Simulation summary

When a vacancy on the Si site near the interface of SiO₂ on the polar faces of 4H-polytype SiC, model 3 (SiO₂ on Si-face 4H-SiC(0001), interface 1, 5.8 Å deep in the 4H-SiC, site with 4 C neighbours) is calculated with HSE06 (remark: one site in one model; a metastable level; the defect moves or rebonds away from this site; includes a wider rearrangement of the stack; this method missed its lab check), the defect level (+1/-1) above EV of 4H-SiC is 2.19 eV.